Computed values

Within DFT (r2SCAN), CdSn$_{2}$Se$_{2}$Te (space group P3m1) is found to have a lattice parameter a of 4.288 angstrom, a c of 10.39 angstrom, a mass per unit volume of 6.375 g cm⁻³, a mean nearest-neighbour (NN) spacing of 2.961 angstrom, a distance from tin to the closest atom in its first coordination shell of 2.965 angstrom and a longest Sn bond length in the first coordination shell of 3.108 angstrom.

In7P2As3Sb2 (space group R3m) was studied in DFT (r2SCAN), where its lattice parameter a equals 4.369 angstrom, its c equals 75.08 angstrom, its mass per unit volume equals 5.355 g cm⁻³ and its mean nearest-neighbour (NN) spacing equals 2.636 angstrom.

OsGa$_{3}$ (space group P4$_{2}$/mnm) (-1.2% (001) biaxial strain) was studied in DFT (r2SCAN), where its lattice parameter a equals 6.406 angstrom, its c equals 6.872 angstrom, its mass per unit volume equals 9.409 g cm⁻³, its mean nearest-neighbour (NN) spacing equals 2.438 angstrom, its distance from osmium to the closest atom in its first coordination shell equals 2.404 angstrom and its longest Os bond length in the first coordination shell equals 2.918 angstrom.

TaF$_{2}$Cl$_{2}$ (space group P2/c) (4.5 GPa) was studied in r2SCAN+rVV10, where its lattice parameter a equals 3.980 angstrom, its b equals 7.996 angstrom, its c equals 5.116 angstrom, its mass per unit volume equals 5.912 g cm⁻³, its mean nearest-neighbour (NN) spacing equals 2.117 angstrom and its mean Ta-site bond distance (CN = 6) equals 2.138 angstrom.